Computed values

Formula & Space group & System & Functional & Remark & Result \\
\hline
ordered Sn$_{0.4375}$Ge$_{0.125}$Si$_{0.4375}$ & P2, monoclinic & - & hybrid DFT (HSE06) & - & DOS near E$_F$ (about ±0.4 eV) 0.013 states/eV per atom \\
Al$_4$ZnAg$_3$Ba$_2$ & P$\bar{4}$m2, tetragonal & - & HSE12s & - & DOS near E$_F$ (about ±0.4 eV) 0.522 states/eV per atom \\
Ba2MgZn3Ga4 & P-4m2 & neutral Zn vacancy (5-fold site), 30-atom cell & r²SCAN+SOC & - & DOS near E$_F$ (about ±0.4 eV) 0.501 states/eV per atom \\
Fe11Co2Pt2Ni & Pmm2 & - & DFT (r2SCAN) & - & DOS near E$_F$ (about ±0.4 eV) 0.627 states/eV per atom; spin polarisation of the electronic states near the Fermi level -56.91 %; maximum spin magnetic moment on a single atom 3.147 μ_B \\
WMoSn & I4/mmm & neutral W vacancy, 30-atom cell & r²SCAN+SOC & - & DOS near E$_F$ (about ±0.4 eV) 0.452 states/eV per atom \\
GaZn$_3$La$_4$ & R$\bar{3}$m, rhombohedral & Y$_{\mathrm{La}}$ (next to 1 Ga and 7 Zn), on 1 of 16 sublattice sites & HSE12s & - & DOS near E$_F$ (about ±0.4 eV) 0.808 states/eV per atom \\
NbHf$_4$TiC$_6$ & P3m1, trigonal & substitutional vanadium on the hafnium site (site 1 of 4), on 1 of 16 sublattice sites & r²SCAN+SOC & - & DOS near E$_F$ (about ±0.4 eV) 0.206 states/eV per atom \\
GaZn$_3$Pt$_4$Ca$_2$ & P$\bar{4}$m2, tetragonal & neutral V$_{\mathrm{Pt}}$ (site 1 of 3), 30-atom host supercell & HSE12s & - & DOS near E$_F$ (about ±0.4 eV) 0.292 states/eV per atom \\
CrTi$_3$C$_4$ & R$\bar{3}$m, rhombohedral & neutral V$_{\mathrm{C}}$ (next to 6 Ti), 32-atom host supercell & DFT (PBEsol) & - & DOS near E$_F$ (about ±0.4 eV) 0.414 states/eV per atom; spin polarisation of the electronic states near the Fermi level 11.48 %; total magnetic moment per cell 0.835 μ_B; maximum spin magnetic moment on a single atom 0.677 μ_B \\
Sr2PtZn7 & C222 & - & vdW-DF2 & doubtful & DOS near E$_F$ (about ±0.4 eV) 0.434 states/eV per atom \\
trinickel silicide (Ni$_3$Si) & P6$_3$/mmc, hexagonal & Fe$_{\mathrm{Ni}}$, on 1 of 18 sublattice sites & SOGGA11 & - & DOS near E$_F$ (about ±0.4 eV) 0.838 states/eV per atom; spin polarisation of the electronic states near the Fermi level -13.20 %; total magnetic moment per cell 2.93 μ_B; maximum spin magnetic moment on a single atom 2.109 μ_B \\
AuPdO$_2$ & P6$_3$/mmc, hexagonal & neutral Pd$_{\mathrm{Au}}$, 32-atom host supercell & rVV10 & - & DOS near E$_F$ (about ±0.4 eV) 0.590 states/eV per atom \\
L12 PdCu3 & Pm-3m & Ta substituting for Pd, 1 in 8 & AM05 & - & DOS near E$_F$ (about ±0.4 eV) 0.427 states/eV per atom \\
FeCo7Pd4 & P3m1 & - & hybrid DFT (HSE06) & - & DOS near E$_F$ (about ±0.4 eV) 0.314 states/eV per atom; spin polarisation of the electronic states near the Fermi level -27.34 %; maximum spin magnetic moment on a single atom 3.302 μ_B \\
HfZrCS & P-6m2 & Ge substituting for C, 1 in 8 & DFT (r2SCAN) & - & DOS near E$_F$ (about ±0.4 eV) 0.231 states/eV per atom \\
Rh$_2$La$_3$C$_2$N$_3$ & I4/mmm, tetragonal & neutral V$_{\mathrm{La}}$ (6-fold site), 50-atom host supercell & DFT (PBEsol) & - & DOS near E$_F$ (about ±0.4 eV) 0.261 states/eV per atom \\